B3LYP run on Ba3O9Ti2Zr in #65, pressure: 6 GPa finished: theoretical smallest direct gap = 4.062 eV